Calculated properties

Task: estimate the PBEsol result for a Zn-on-Pd substitution (ZnPd) in MgPd2Cu (P4/mmm) (1 in 16).
Answer: density of states within about 0.4 eV of the Fermi level 0.327 states/eV per atom

Task: estimate the PBEsol result for TiIn (Pmma) (remark: doubtful).
Answer: mean Fermi velocity 2.069 10⁵ m/s

Task: estimate the HISS result for the Sc6ZnTe2 (10-10) surface (P-62m) (13.3 Å film) (remark: doubtful: it includes the strain energy of another functional's geometry).
Answer: surface energy 0.85 J/m²

Q: What does r2SCAN give for the Heusler YAg2In (110) surface (7.3 Å film)?
A: The calculated band gap is 0.00 eV.

Task: estimate the r2SCAN+SOC result for a Mg-on-Hf substitution (MgHf) (4-fold site) in Hf3Si2 (P4/mbm) (1 in 24).
Answer: density of states within about 0.4 eV of the Fermi level 0.589 states/eV per atom

Q: What does PBEsol give for Na4CdAs2 (R-3m)?
A: The volume is 28.0 Å³ per atom.

Q: What does MACE-MPA-0+D3(BJ) (machine-learned potential) give for Ca6SO2Cl6 (P-31m)?
A: The bulk modulus is 31 GPa.

Task: estimate the r2SCAN+D3(BJ)-ATM result for a Cd-on-Ga substitution (CdGa) (site 1 of 7) in Ga7P3Sb4 (Cm) (1 in 21) (remark: doubtful: it includes the strain energy of another functional's geometry).
Answer: substitution energy 0.88 eV